First-principles data

When a two-dimensional crystal of manganese dibromide (MnBr2) (fixed MnCl2 cell) is calculated with PBEsol+U, the maximum atom-resolved spin moment is 4.410 μB.

When Sr2TiFeO6 in Fm-3m is calculated with HSE06 hybrid DFT (remark: doubtful: the run may have ended in a false, metastable or unconverged electronic or spin state), the maximum atom-resolved spin moment is 1.740 μB.

When HfTi2VO8 in Cm (+3% biaxial strain in the (001) plane, other dimensions held) is calculated with DFT (PBE), the maximum atom-resolved spin moment is 0.970 μB and the mean biaxial stress (tension positive) is 9.285 GPa.

We ran optB86b-vdW on a two-dimensional crystal of MnFeP2Se6 (fixed MnFeP2S6 cell) and found that its maximum atom-resolved spin moment is 3.924 μB.

We ran r2SCANh on HFeO2 in P-1 (at 6 GPa) and found that its maximum atom-resolved spin moment is 4.118 μB. Measurements on HFeO2 (α (goethite), Pnma) at ambient pressure find an ordered moment of 4 μB (for Fe).

We ran DFT (PBE) on MnZnS2 in P-3m1 (fixed MnZnSe2 cell) and found that its maximum atom-resolved spin moment is 4.371 μB.

We ran HSE06 hybrid DFT on Li4MnCo3O8 in C2/m and found that its maximum atom-resolved spin moment is 3.325 μB.

We ran r2SCAN meta-GGA on Cs4CrSbO5 in Cm and found that its maximum atom-resolved spin moment is 2.740 μB.

When Ni3O4 spinel (pressure: 8 GPa) is calculated with DFT (PBEsol) (remark: doubtful), the maximum atom-resolved spin moment is 0.900 μB.

We ran r2SCAN meta-GGA on Tl5VO5 in C2/m and found that its maximum atom-resolved spin moment is 0.000 μB.

We ran DFT (PBEsol) on MgNiTi2O6 in R3 (pressure: 5 GPa) and found that its maximum atom-resolved spin moment is 1.476 μB.

We ran DFT (PBE) on MoCu2Al in F-43m (fixed NiCu2Al cell) (remark: doubtful) and found that its maximum atom-resolved spin moment is 0.695 μB.